Simulation summary

Within DFT (PBEsol), Pb3TaHf2O9 (P-3m1, no. 164) is found to have an enthalpy of formation of -2.47 eV atom⁻¹.

ordered AlP0.5As0.5 (R-3m, no. 166) was studied in r2SCAN+D4 (remark: doubtful: it includes the strain energy of another functional's geometry), where its enthalpy of formation equals -0.33 eV atom⁻¹.

Within RPA@PBEsol, W2IrPtNi2 (P4mm, no. 99) (remark: doubtful: it includes the strain energy of another functional's geometry) is found to have an enthalpy of formation of -0.02 eV atom⁻¹.

Within MACE-MPA-0 (machine-learned potential), Ti2NbCoSi4 (Pmmm) (remark: doubtful: it relaxed to a cell whose proportions differ from the given one's by over 8%) is found to have an enthalpy of formation of -0.39 eV atom⁻¹.

Within SCAN, BaY2N2 (I4/mmm, no. 139) (remark: doubtful: it includes the strain energy of another functional's geometry) is found to have an enthalpy of formation of -1.28 eV atom⁻¹.

Ti2CdBr4 (C2/m, no. 12) was studied in SOGGA, where its enthalpy of formation equals -1.01 eV atom⁻¹.

Within r2SCAN meta-GGA, Zr3TiS8 (P-43m) is found to have an enthalpy of formation of -1.50 eV atom⁻¹.

ordered Mg0.2Zn0.8Se0.4Te0.6 (R3m, no. 160) was studied in SevenNet-0 (machine-learned potential), where its enthalpy of formation equals -0.64 eV atom⁻¹.

Fe2PtMn3Ni2 (R3m, no. 160) was studied in DFT (PBEsol) (remark: doubtful), where its enthalpy of formation equals 0.06 eV atom⁻¹.

Au4MnSe4 (I-42m) was studied in DFT (PBEsol), where its enthalpy of formation equals 0.05 eV atom⁻¹.

Within DFT (PBEsol), In4SeS4 (C2/m, no. 12) is found to have an enthalpy of formation of -0.51 eV atom⁻¹.

Within DFT-LDA, Ti2CN (C2/m, no. 12) (remark: doubtful: it includes the strain energy of another functional's geometry) is found to have an enthalpy of formation of -1.73 eV atom⁻¹.